Substitutional arsenic on the selenium site (site 1 of 4) in SnPtS2Se2 (space group P3m1) (1 in 12) was studied in r²SCAN+D3(BJ), where its substitution energy E_sub equals 0.88 eV.

Within PBEsol, ordered Zr0.5Ti0.5N(10-10) surface (space group R-3m) (4.5 Å film) is found to have a density of states N(E) averaged over approximately E_F ± 0.2 eV of 0.496 states/eV per atom.

Substitutional indium on the gallium site (site 2 of 2) in GaAl2N3 (space group P3m1) (1 in 8) was studied in PBE, where its lattice constant a equals 3.171 Å, its unit-cell parameter c equals 15.39 Å, its avg. dopant–NN distance (4 neighbors) equals 2.101 Å and its volume change per atom equals 1.470 %.

A (0001) film of Ag (about 12 Å thick, with Al for the outermost Ag) was studied in PBE, where its density of states N(E) averaged over approximately E_F ± 0.2 eV equals 0.331 states/eV per atom.

SnSi2Ge3(010) surface (space group Imm2) (6.1 Å film, hydrogen-capped) was studied in r2SCAN, where its surface energy γ relative to the bulk crystal and gas-phase H2 equals 0.234 J/m².

Within BLYP, TaVWSi6(110) surface (space group I4mm) (4.5 Å film) (remark: doubtful: it includes the strain energy of another functional's geometry) is found to have a surface energy of 1.42 J/m².

The (010) surface of WMo (space group Cmmm) (6.7 Å film) was studied in PBE, where its E_vac − E_F equals 4.78 eV.

ScInAl2O6 (space group R3) was studied in PBEsol, where its total (electronic + ionic) dielectric constant equals 14.2.

Within PBE, PdAuSn8(100) surface (space group C222) (6.6 Å film) (remark: doubtful) is found to have a density of states N(E) averaged over approximately E_F ± 0.2 eV of 0.357 states/eV per atom.

Substitutional oxygen on the nitrogen site (next to 2 In and 4 Sc) in YSc2InN4 (space group P4/mmm) (1 in 16) was studied in vdW-DF-cx (remark: doubtful: it includes the strain energy of another functional's geometry), where its substitution energy E_sub equals -2.58 eV.

A sheet of HfPtS4 (space group P2/m) (1 layer) was studied in PBE+D3(BJ), where its ΔH_f equals -0.89 eV per atom.

ordered In0.5Ga0.5Te (space group P-6m2) was studied in r²SCAN+D3(BJ), where its calculated band-gap energy equals 0.63 eV.